alpha-Al2O3 (R-3c), interstitial Ta, charge +2, spin 1/2, about Ci symmetry by r2SCAN on HSE06 geometries (remark: this charge is never the stable one) => N↑ − N↓ summed over all Al atoms 0.04 electrons, N↑ − N↓ summed over all O atoms 0.28 electrons, N↑ − N↓ summed over all Ta atoms 0.68 electrons
wurtzite aluminum nitride (P63mc), Ca-Be pair (Ca_Al–Be_Al), charge -1, spin 1/2, about C1 symmetry by DD-PBE0 on HSE06 geometries => N↑ − N↓ summed over all Al atoms 0.01 electrons, N↑ − N↓ summed over all Be atoms -0.01 electrons, N↑ − N↓ summed over all Ca atoms 0.05 electrons, N↑ − N↓ summed over all N atoms 0.95 electrons